Formula & Space group & Functional & ħω_p [eV] & Root-mean-square Fermi velocity [×10⁵ m/s] & ρ$_{0}$ × λ [×10⁻¹⁶ Ω m²] & Lowest free-carrier plasma energy [eV] & ω$_{p}$,max [eV] & Product of bulk resistivity and mean free path (ρ$_{0λ}$) along the optimal axis [×10⁻¹⁶ Ω m²] \\
\hline
Ti$_{2}$PTe$_{2}$ & R$\bar{3}$m, #166 & r2SCAN+rVV10 & 3.23 & 4.81 & 23.2 & 1.62 & 3.78 & 16.9 \\
LaTiSb$_{2}$ & P4/nmm, #129 & r2SCAN+rVV10 & 3.25 & 6.72 & 35.7 & 0.99 & 3.92 & 24.8 \\
Zr2WZn & P4/mmm & DFT-r2SCAN & 4.75 & 4.39 & 10.1 & 3.85 & 5.14 & 8.62 \\
La$_{2}$CoSi$_{2}$ & C2/m, #12 & DFT-r2SCAN & 0.89 & 1.54 & 103 & 0.73 & 1.11 & 72.6 \\